Calculations on HfZr2Ru5B2 (space group P4/mbm) with r²SCAN yield a modulus of the zirconium nuclear quadrupole coupling e²Qq/h of 21.0 MHz, a highest Zr NQR frequency of 6.22 MHz, an EFG tensor eigenvalue V_zz for B of 0.09 ×10²¹ V/m², an electric field gradient asymmetry η at the boron nucleus of 0.46, a modulus of the boron nuclear quadrupole coupling e²Qq/h of 0.089 MHz and a highest B NQR frequency of 0.046 MHz. With r²SCAN, we obtain for Li2La2Ti3O10 (space group I4/mmm) a modulus of the lanthanum nuclear quadrupole coupling e²Qq/h of 8.76 MHz and a highest La NQR frequency of 1.88 MHz. Calculations on LaMgAgGe2 (space group I-4m2) with r²SCAN yield a modulus of the magnesium nuclear quadrupole coupling e²Qq/h of 3.59 MHz, a highest Mg NQR frequency of 1.08 MHz, an EFG tensor eigenvalue V_zz for Ag of -2.80 ×10²¹ V/m², an electric field gradient asymmetry η at the silver nucleus of 0.00, an EFG tensor eigenvalue V_zz for Ge of 10.2 ×10²¹ V/m² and an electric field gradient asymmetry η at the germanium nucleus of 0.65. Calculations on KRuRhAs2 (space group I-4m2) with r²SCAN yield a modulus of the arsenic nuclear quadrupole coupling e²Qq/h of 46.0 MHz and a highest As NQR frequency of 26.4 MHz. Calculations on BaLa2PdO5 (space group P4/mbm) with r²SCAN yield a modulus of the lanthanum nuclear quadrupole coupling e²Qq/h of 42.6 MHz and a highest La NQR frequency of 8.94 MHz. Calculations on Ni2Pt6Al (space group C2/m) with r²SCAN yield a modulus of the aluminum nuclear quadrupole coupling e²Qq/h of 6.40 MHz and a highest Al NQR frequency of 1.83 MHz. Calculations on CaAu4ZnAl2 (space group R-3m) with r²SCAN yield a modulus of the zinc nuclear quadrupole coupling e²Qq/h of 6.61 MHz, a highest Zn NQR frequency of 1.98 MHz, an EFG tensor eigenvalue V_zz for Al of 1.58 ×10²¹ V/m², an electric field gradient asymmetry η at the aluminum nucleus of 0.00, a modulus of the aluminum nuclear quadrupole coupling e²Qq/h of 5.62 MHz and a highest Al NQR frequency of 1.68 MHz. Calculations on Na4Al3Ge3O12I (space group P-43n) with r²SCAN yield a modulus of the aluminum nuclear quadrupole coupling e²Qq/h of 0.065 MHz, a highest Al NQR frequency of 0.019 MHz, an EFG tensor eigenvalue V_zz for Ge of 0.67 ×10²¹ V/m², an electric field gradient asymmetry η at the germanium nucleus of 0.00, a modulus of the germanium nuclear quadrupole coupling e²Qq/h of 3.19 MHz and a highest Ge NQR frequency of 0.532 MHz.